Relaxed structures from a DFT study of Pd on Ge's site at the 90° Shockley partial in Ge (Fd-3m)

They can include metastable forms and reference structures, such as a clean host or a free molecule. Learned potentials proposed many of the starting structures, and made any amorphous part.

The defect in the dipole's cell (Ge575Pd, charge +2), relaxed in r2SCAN:
576
Lattice="19.6782 -19.7375 0.0104 21.9969 19.7375 -0.0297 0 0 16.0607" pbc="T T T"
Ge 20.499 -16.852 0.026
Ge 22.786 -16.016 0.02
Ge 15.72 -13.573 0.02
Ge 22.692 -13.553 0.011
Ge 18.041 -12.743 0.018
Ge 24.974 -12.687 0.005
Ge 11.009 -10.301 0.021
Ge 18.013 -10.271 0.011
Ge 24.949 -10.239 -0.003
Ge 20.336 -9.452 0.004
Ge 20.371 -6.984 0.004
Ge 15.729 -6.159 0.001
Ge 22.697 -6.161 -0.006
Ge 29.594 -6.161 -0.009
Ge 8.616 -6.146 0.014
Ge 36.294 -3.765 0.007
Ge 8.531 -3.669 0.004
Ge 15.834 -3.688 0.001
Ge 22.811 -3.695 -0.005
Ge 3.832 -2.879 0.03
Ge 18.205 -2.877 -0.004
Ge 18.528 -0.422 0.005
Ge 38.241 -0.437 0.019
Ge 35.876 0.349 0.03
Ge 1.127 0.416 0.048
Ge 35.496 2.813 0.024
Ge 7.673 2.919 -0.002
Ge 21.159 2.873 -0.004
Ge 14.359 3.022 0.013
Ge 30.633 3.561 0.039
Ge 23.506 3.7 -0.008
Ge 37.807 3.695 0.007
Ge 16.661 3.769 -0.003
Ge 30.661 6.073 0.017
Ge 16.722 6.209 0.002
Ge 23.617 6.164 -0.004
Ge 33.002 6.929 -0.001
Ge 19.029 7.009 -0.005
Ge 25.958 6.97 -0.002
Ge 25.989 9.442 -0.001
Ge 19.05 9.46 0.002
Ge 14.452 10.273 0.015
Ge 21.355 10.282 -0.005
Ge 28.322 10.254 0.012
Ge 14.418 12.713 0.048
Ge 21.317 12.744 -0.002
Ge 28.295 12.735 0.001
Ge 16.708 13.531 0
Ge 23.625 13.562 -0.004
Ge 23.522 16.026 -0.001
Ge 18.879 16.84 0.007
Ge 31.913 -2.766 0.05
Ge 3.492 -0.413 0.093
Ge 7.951 0.45 0.078
Ge 13.926 0.644 0.273
Pd 32.703 -0.495 0.624
Ge 11.605 0.651 1.306
Ge 11.043 3.004 1.841
Ge 12.198 -6.085 1.946
Ge 12.234 -3.58 1.877
Ge 28.97 -0.486 1.922
Ge 24.365 0.403 1.917
Ge 8.717 7.076 1.934
Ge 17.034 -16.851 2.035
Ge 19.334 -16.016 2.033
Ge 19.227 -13.555 2.023
Ge 26.123 -13.52 1.997
Ge 14.509 -12.787 2.028
Ge 21.532 -12.731 2.015
Ge 14.502 -10.292 2.015
Ge 21.498 -10.269 2.009
Ge 28.377 -10.236 1.974
Ge 16.839 -9.459 2.021
Ge 30.691 -9.475 1.99
Ge 9.841 -9.441 2.029
Ge 23.803 -9.437 2.005
Ge 30.682 -7.051 1.991
Ge 16.874 -6.979 2.021
Ge 23.836 -6.982 2.001
Ge 9.846 -6.93 2.016
Ge 19.218 -6.166 2.011
Ge 26.149 -6.166 1.988
Ge 5.036 -3.69 2.042
Ge 19.33 -3.696 2.015
Ge 26.249 -3.713 1.986
Ge 21.679 -2.872 1.997
Ge 28.569 -2.923 2.006
Ge 7.358 -2.828 2.048
Ge 14.677 -2.816 1.985
Ge 34.726 -0.587 2.027
Ge 21.986 -0.415 1.98
Ge 17.491 0.425 2.032
Ge 39.356 0.42 2.008
Ge 4.263 2.89 2.021
Ge 17.72 2.885 2.01
Ge 24.67 2.859 1.986
Ge 27.065 3.637 1.979
Ge 34.198 3.553 2.022
Ge 20.042 3.705 2.002
Ge 6.511 3.772 1.982
Ge 13.272 3.902 1.993
Ge 27.136 6.12 1.992
Ge 34.168 6.066 2.009
Ge 20.15 6.166 2.004
Ge 13.298 6.308 2.006
Ge 29.498 6.91 2.035
Ge 15.607 7.045 2.007
Ge 22.47 6.993 2
Ge 29.513 9.418 2.016
Ge 15.607 9.477 2.017
Ge 22.505 9.458 2.005
Ge 17.905 10.286 2.007
Ge 24.827 10.277 2.003
Ge 17.863 12.733 2.01
Ge 24.8 12.747 2.006
Ge 20.155 13.558 2.007
Ge 27.121 13.577 2.008
Ge 20.046 16.013 2.006
Ge 22.331 16.848 2.003
Ge 22.008 19.313 2.013
Ge 32.945 -6.187 2.057
Ge 32.911 -3.724 2.092
Ge 35.214 -2.978 2.055
Ge 15.178 -0.383 2.083
Ge 4.669 0.435 2.097
Ge 31.784 2.716 2.079
Ge 7.083 -0.356 2.202
Ge 31.33 0.246 2.456
Ge 11.74 -0.356 3.608
Ge 11.131 -2.766 3.912
Ge 25.41 -0.427 3.947
Ge 27.751 0.361 3.882
Ge 9.889 3.857 3.862
Ge 9.871 6.282 3.918
Ge 20.506 -16.848 4.041
Ge 22.79 -16.011 4.037
Ge 15.733 -13.568 4.032
Ge 22.685 -13.556 4.025
Ge 18.051 -12.742 4.029
Ge 24.975 -12.727 4.015
Ge 11.006 -10.303 4.034
Ge 18.021 -10.273 4.023
Ge 24.936 -10.279 4.01
Ge 20.342 -9.454 4.016
Ge 27.231 -9.461 3.99
Ge 13.334 -9.429 4.014
Ge 20.378 -6.988 4.013
Ge 27.235 -7.032 3.999
Ge 13.35 -6.924 3.989
Ge 29.546 -6.297 4.001
Ge 22.699 -6.161 4.005
Ge 8.685 -6.059 4.035
Ge 15.711 -6.13 4.026
Ge 29.575 -3.892 4.009
Ge 22.811 -3.699 4
Ge 15.788 -3.647 4.033
Ge 8.672 -3.536 4.028
Ge 3.805 -2.887 4.04
Ge 18.182 -2.861 4.022
Ge 25.137 -2.881 3.986
Ge 3.471 -0.421 4.046
Ge 38.235 -0.43 3.998
Ge 1.142 0.423 4.028
Ge 20.877 0.416 4.017
Ge 35.863 0.395 3.959
Ge 28.189 2.798 4.017
Ge 14.293 2.911 3.977
Ge 21.17 2.874 4.006
Ge 35.506 2.851 4.017
Ge 7.622 3.02 4.016
Ge 16.605 3.715 4.01
Ge 23.519 3.696 3.99
Ge 37.824 3.703 4.009
Ge 16.699 6.172 4.012
Ge 23.628 6.167 4.001
Ge 33.001 6.926 4.021
Ge 19.01 6.985 4.007
Ge 25.973 6.976 3.994
Ge 12.16 7.08 4.007
Ge 19.04 9.441 4.009
Ge 12.15 9.502 4.01
Ge 26.007 9.458 4.004
Ge 14.455 10.282 4.017
Ge 21.344 10.27 4.012
Ge 28.345 10.29 4.013
Ge 14.43 12.717 4.035
Ge 21.309 12.732 4.014
Ge 28.342 12.788 4.009
Ge 16.723 13.523 4.032
Ge 23.614 13.553 4.011
Ge 23.503 16.015 4.009
Ge 18.902 16.847 4.017
Ge 36.331 -3.776 4.061
Ge 18.504 -0.405 4.079
Ge 14.034 0.448 4.062
Ge 30.638 3.528 4.12
Ge 30.659 6.053 4.066
Ge 31.8 -2.982 4.174
Ge 8.046 0.631 4.304
Ge 31.258 -0.644 4.792
Ge 10.358 0.639 5.344
Ge 28.924 -0.64 5.757
Ge 10.922 2.982 5.87
Ge 19.221 -13.561 6.042
Ge 26.119 -13.508 6.038
Ge 14.554 -12.737 6.038
Ge 21.526 -12.741 6.035
Ge 14.525 -10.259 6.02
Ge 21.489 -10.279 6.029
Ge 28.383 -10.255 5.994
Ge 23.793 -9.456 6.017
Ge 30.684 -9.456 6.028
Ge 9.838 -9.445 6.042
Ge 16.858 -9.444 6.028
Ge 16.889 -6.973 6.022
Ge 23.815 -7.004 6.017
Ge 30.68 -7.035 6.032
Ge 9.844 -6.939 6.039
Ge 19.23 -6.164 6.018
Ge 26.12 -6.201 6.005
Ge 12.191 -6.091 6.013
Ge 26.183 -3.763 6.006
Ge 5.018 -3.711 6.036
Ge 19.345 -3.699 6.016
Ge 12.22 -3.588 5.987
Ge 28.485 -3.019 5.989
Ge 21.692 -2.871 6.007
Ge 35.181 -2.917 6.045
Ge 7.321 -2.822 6.025
Ge 22.003 -0.416 6.01
Ge 34.936 -0.445 6.022
Ge 24.344 0.419 5.972
Ge 39.384 0.418 5.998
Ge 4.266 2.901 6.035
Ge 17.706 2.879 6.021
Ge 24.647 2.875 6.006
Ge 13.232 3.746 5.993
Ge 20.038 3.697 6.009
Ge 27.02 3.678 5.998
Ge 34.319 3.676 6.048
Ge 6.52 3.792 6.046
Ge 27.118 6.15 6.011
Ge 34.231 6.15 6.027
Ge 13.266 6.193 6
Ge 20.147 6.163 6.015
Ge 29.473 6.948 6.039
Ge 8.731 7.049 5.953
Ge 15.57 7.003 6.014
Ge 22.472 6.982 6.009
Ge 15.589 9.45 6.024
Ge 22.504 9.448 6.016
Ge 29.503 9.441 6.024
Ge 17.899 10.247 6.019
Ge 24.827 10.264 6.013
Ge 17.871 12.69 6.023
Ge 24.794 12.734 6.015
Ge 20.154 13.554 6.021
Ge 27.114 13.558 6.016
Ge 20.059 16.015 6.025
Ge 22.346 16.85 6.023
Ge 22.057 19.322 6.017
Ge 17.021 -16.857 6.054
Ge 19.325 -16.025 6.05
Ge 32.981 -6.258 6.072
Ge 32.96 -3.838 6.122
Ge 14.632 -2.814 6.065
Ge 6.802 -0.384 6.135
Ge 4.497 0.431 6.08
Ge 17.32 0.432 6.087
Ge 32.002 2.795 6.139
Ge 14.895 -0.345 6.2
Ge 32.66 0.397 6.462
Ge 10.226 -0.39 7.625
Ge 27.915 0.35 7.824
Ge 10.853 -2.803 7.92
Ge 25.505 -0.427 7.939
Ge 9.889 3.841 7.911
Ge 22.69 -13.556 8.043
Ge 24.972 -12.693 8.036
Ge 18.016 -10.266 8.042
Ge 24.944 -10.247 8.029
Ge 13.343 -9.453 8.029
Ge 20.338 -9.449 8.035
Ge 27.247 -9.431 8.001
Ge 13.376 -6.965 8.004
Ge 20.37 -6.983 8.034
Ge 27.267 -6.989 8.014
Ge 15.729 -6.158 8.031
Ge 22.693 -6.161 8.024
Ge 29.576 -6.189 8.032
Ge 8.615 -6.145 8.045
Ge 36.326 -3.794 8.025
Ge 8.529 -3.668 8.035
Ge 15.834 -3.686 8.031
Ge 22.802 -3.696 8.023
Ge 29.61 -3.743 8.036
Ge 18.205 -2.876 8.023
Ge 25.132 -2.875 8.008
Ge 18.528 -0.421 8.029
Ge 38.348 -0.433 8.026
Ge 20.865 0.418 7.999
Ge 36.045 0.381 8.004
Ge 28.206 2.814 7.975
Ge 7.671 2.918 8.029
Ge 21.158 2.874 8.021
Ge 14.359 3.023 8.042
Ge 23.504 3.7 8.013
Ge 37.827 3.708 8.044
Ge 16.66 3.773 8.025
Ge 30.65 6.089 8.039
Ge 16.72 6.214 8.027
Ge 23.616 6.164 8.022
Ge 9.863 6.263 7.963
Ge 32.997 6.937 8.029
Ge 12.163 7.038 8.003
Ge 19.03 7.006 8.025
Ge 25.957 6.971 8.021
Ge 25.987 9.443 8.026
Ge 12.158 9.459 8.007
Ge 19.051 9.456 8.032
Ge 14.46 10.255 8.04
Ge 21.356 10.279 8.025
Ge 28.321 10.252 8.037
Ge 21.319 12.74 8.029
Ge 28.294 12.734 8.03
Ge 16.725 13.507 8.02
Ge 23.627 13.56 8.027
Ge 23.526 16.024 8.031
Ge 18.901 16.834 8.031
Ge 20.503 -16.853 8.061
Ge 22.787 -16.018 8.053
Ge 15.73 -13.562 8.053
Ge 18.049 -12.736 8.05
Ge 11.007 -10.296 8.053
Ge 3.835 -2.881 8.062
Ge 3.5 -0.414 8.131
Ge 1.14 0.416 8.093
Ge 7.947 0.448 8.11
Ge 35.523 2.821 8.058
Ge 30.617 3.59 8.057
Ge 14.436 12.685 8.069
Ge 31.922 -2.981 8.156
Ge 13.928 0.644 8.303
Ge 32.5 -0.647 8.708
Ge 11.606 0.649 9.336
Ge 34.783 -0.638 9.816
Ge 12.235 -3.579 9.908
Ge 28.773 -0.447 9.946
Ge 24.327 0.41 9.948
Ge 11.043 3.002 9.871
Ge 26.12 -13.526 10.029
Ge 21.53 -12.734 10.048
Ge 14.497 -10.299 10.045
Ge 21.495 -10.272 10.041
Ge 28.373 -10.249 10.005
Ge 30.688 -9.496 10.021
Ge 23.799 -9.44 10.037
Ge 30.679 -7.079 10.023
Ge 23.828 -6.984 10.032
Ge 9.845 -6.929 10.048
Ge 19.214 -6.169 10.042
Ge 26.138 -6.168 10.019
Ge 12.198 -6.085 9.977
Ge 19.324 -3.698 10.045
Ge 26.23 -3.713 10.018
Ge 21.67 -2.873 10.027
Ge 28.54 -2.911 10.046
Ge 14.679 -2.814 10.016
Ge 21.962 -0.415 10.009
Ge 17.722 2.888 10.039
Ge 24.656 2.863 10.013
Ge 34.165 3.527 10.046
Ge 20.045 3.704 10.033
Ge 27.046 3.65 10.003
Ge 6.509 3.767 10.015
Ge 13.273 3.9 10.024
Ge 34.154 6.05 10.033
Ge 27.129 6.13 10.021
Ge 20.151 6.166 10.036
Ge 13.299 6.306 10.036
Ge 15.609 7.041 10.038
Ge 22.472 6.991 10.031
Ge 8.714 7.066 9.965
Ge 29.51 9.423 10.046
Ge 22.504 9.457 10.037
Ge 17.908 10.281 10.038
Ge 24.827 10.275 10.035
Ge 17.868 12.727 10.043
Ge 24.799 12.745 10.039
Ge 20.158 13.555 10.039
Ge 27.121 13.574 10.04
Ge 20.052 16.009 10.038
Ge 22.335 16.845 10.037
Ge 17.038 -16.856 10.072
Ge 19.336 -16.018 10.068
Ge 19.226 -13.557 10.056
Ge 14.498 -12.797 10.057
Ge 16.834 -9.464 10.051
Ge 9.839 -9.439 10.061
Ge 16.871 -6.982 10.052
Ge 32.971 -6.292 10.11
Ge 5.035 -3.692 10.076
Ge 35.219 -3.028 10.05
Ge 7.357 -2.829 10.081
Ge 15.183 -0.382 10.113
Ge 4.666 0.432 10.139
Ge 17.498 0.427 10.062
Ge 39.363 0.416 10.059
Ge 31.699 2.769 10.132
Ge 4.262 2.887 10.055
Ge 29.49 6.918 10.064
Ge 15.612 9.47 10.05
Ge 22.013 19.31 10.058
Ge 32.954 -3.876 10.151
Ge 7.081 -0.357 10.238
Ge 31.061 0.367 10.354
Ge 11.743 -0.356 11.639
Ge 11.132 -2.765 11.943
Ge 35.733 0.339 11.927
Ge 27.645 0.389 11.931
Ge 9.89 3.854 11.893
Ge 9.871 6.279 11.95
Ge 24.972 -12.731 12.046
Ge 24.931 -10.285 12.04
Ge 20.334 -9.462 12.047
Ge 27.225 -9.469 12.019
Ge 13.33 -9.434 12.044
Ge 20.371 -6.995 12.044
Ge 27.224 -7.042 12.026
Ge 13.349 -6.927 12.02
Ge 29.534 -6.314 12.022
Ge 22.69 -6.166 12.037
Ge 29.558 -3.912 12.027
Ge 22.797 -3.705 12.031
Ge 25.115 -2.881 12.018
Ge 25.339 -0.422 11.993
Ge 38.153 -0.441 12.005
Ge 28.153 2.816 12.048
Ge 35.471 2.811 12.032
Ge 14.295 2.911 12.009
Ge 21.171 2.873 12.04
Ge 7.623 3.018 12.048
Ge 16.607 3.715 12.042
Ge 23.519 3.696 12.027
Ge 37.796 3.678 12.035
Ge 16.7 6.172 12.047
Ge 23.628 6.166 12.035
Ge 32.992 6.916 12.049
Ge 19.011 6.986 12.041
Ge 25.973 6.976 12.031
Ge 12.161 7.073 12.039
Ge 19.038 9.443 12.047
Ge 12.152 9.492 12.042
Ge 26.007 9.457 12.038
Ge 21.344 10.27 12.045
Ge 28.345 10.289 12.047
Ge 21.307 12.732 12.049
Ge 28.343 12.787 12.042
Ge 23.612 13.552 12.045
Ge 23.5 16.014 12.047
Ge 18.899 16.846 12.044
Ge 20.503 -16.853 12.077
Ge 22.787 -16.015 12.071
Ge 15.716 -13.589 12.06
Ge 22.682 -13.56 12.057
Ge 18.037 -12.755 12.059
Ge 11.004 -10.309 12.064
Ge 18.013 -10.285 12.054
Ge 8.686 -6.059 12.067
Ge 15.71 -6.132 12.057
Ge 36.33 -3.773 12.082
Ge 15.788 -3.648 12.064
Ge 8.673 -3.536 12.06
Ge 3.802 -2.889 12.075
Ge 18.181 -2.861 12.054
Ge 3.462 -0.423 12.088
Ge 18.506 -0.405 12.114
Ge 1.127 0.418 12.078
Ge 14.038 0.448 12.092
Ge 20.88 0.415 12.059
Ge 30.641 6.071 12.107
Ge 14.464 10.254 12.066
Ge 14.445 12.678 12.095
Ge 16.721 13.523 12.059
Ge 31.793 -3.028 12.151
Ge 30.591 3.564 12.171
Ge 8.05 0.63 12.337
Ge 31.197 -0.678 12.587
Ge 10.361 0.639 13.374
Ge 28.914 -0.646 13.715
Ge 10.924 2.982 13.902
Ge 14.514 -10.278 14.049
Ge 28.381 -10.254 14.023
Ge 23.789 -9.459 14.046
Ge 23.811 -7.008 14.046
Ge 26.115 -6.202 14.031
Ge 12.192 -6.093 14.043
Ge 26.173 -3.765 14.028
Ge 12.221 -3.589 14.017
Ge 28.472 -3.019 14
Ge 21.689 -2.873 14.043
Ge 34.812 -0.479 14.045
Ge 24.341 0.418 14.041
Ge 39.291 0.4 14.034
Ge 24.644 2.874 14.047
Ge 13.233 3.745 14.025
Ge 20.039 3.697 14.043
Ge 27.017 3.678 14.048
Ge 13.267 6.192 14.034
Ge 20.148 6.163 14.049
Ge 8.731 7.049 13.984
Ge 22.472 6.982 14.043
Ge 22.504 9.449 14.049
Ge 24.827 10.263 14.047
Ge 24.794 12.733 14.048
Ge 27.114 13.558 14.048
Ge 17 -16.866 14.081
Ge 19.309 -16.034 14.079
Ge 19.212 -13.57 14.071
Ge 26.12 -13.508 14.068
Ge 14.532 -12.763 14.066
Ge 21.519 -12.746 14.065
Ge 21.484 -10.284 14.059
Ge 16.848 -9.456 14.058
Ge 30.683 -9.459 14.056
Ge 9.839 -9.448 14.072
Ge 16.884 -6.982 14.053
Ge 30.675 -7.036 14.055
Ge 9.845 -6.942 14.07
Ge 19.225 -6.169 14.05
Ge 32.969 -6.249 14.105
Ge 32.924 -3.819 14.146
Ge 5.019 -3.712 14.068
Ge 19.342 -3.703 14.05
Ge 35.159 -2.929 14.059
Ge 7.322 -2.823 14.056
Ge 14.633 -2.814 14.096
Ge 22.001 -0.419 14.061
Ge 4.502 0.431 14.112
Ge 17.322 0.431 14.122
Ge 4.268 2.901 14.066
Ge 17.707 2.878 14.055
Ge 34.274 3.617 14.07
Ge 6.521 3.792 14.076
Ge 27.117 6.149 14.051
Ge 34.206 6.108 14.053
Ge 15.573 6.997 14.054
Ge 29.472 6.951 14.085
Ge 15.591 9.441 14.072
Ge 29.503 9.443 14.064
Ge 17.894 10.257 14.055
Ge 17.861 12.705 14.062
Ge 20.146 13.559 14.055
Ge 20.045 16.021 14.06
Ge 22.333 16.852 14.057
Ge 21.998 19.319 14.053
Ge 6.804 -0.384 14.166
Ge 14.896 -0.345 14.232
Ge 31.94 2.726 14.16
Ge 32.465 0.249 14.375
Ge 10.229 -0.39 15.654
Ge 10.854 -2.803 15.95
Ge 28.022 0.323 15.867
Ge 9.891 3.844 15.942
Ge 27.254 -9.416 16.029
Ge 13.376 -6.968 16.033
Ge 27.28 -6.969 16.038
Ge 29.646 -3.698 16.035
Ge 25.145 -2.874 16.04
Ge 25.57 -0.432 15.981
Ge 20.864 0.417 16.042
Ge 28.224 2.796 16.013
Ge 9.863 6.267 15.994
Ge 12.163 7.043 16.034
Ge 12.155 9.466 16.039
Ge 13.343 -9.457 16.059
